Simulation summary

- Sc2Mg2Ti [I4/mmm]: r2SCAN largest site-resolved magnetic moment 1.10 μ_B, net magnetization 0.00 T, magnitude of the spin polarisation P at the Fermi energy 0.00 %, magnetic energy difference ΔE = E<sub>other</sub> − E<sub>FM</sub> (lowest-energy other order) -107 meV per magnetic atom
- CaV<sub>3</sub>O<sub>8</sub> [C2/m], (1 1 -2) surface plane: r2SCAN+U E<sub>surf</sub> 0.47 J/m²